| crystal | case | theory | remark | atoms-in-molecules (AIM) charge of the reacting O atom at the transition state [e] | atoms-in-molecules (AIM) charge of the reacting H atom at the transition state [e] | atoms-in-molecules (AIM) charge of the reacting Mo atom at the transition state [e] | atoms-in-molecules (AIM) charge of the reacting Cl atom at the transition state [e] |
|---|---|---|---|---|---|---|---|
| a-SiO₂ with an OH site density of 4.1 sites/nm² | reaction O-H* + MoO2Cl2 → O-MoO2Cl* + HCl at a full inhibitor layer of methanesulfonic acid (bound by MeSO3H + OH* → CH3SO3* + H2O; 3.4 per nm²), less one molecule per cell,, 1.45 nm² cell | r²SCAN+rVV10 | one patch of a glass that a learned potential made; the slab has a lower form | -1.44 | 0.49 | 2.59 | -0.51 |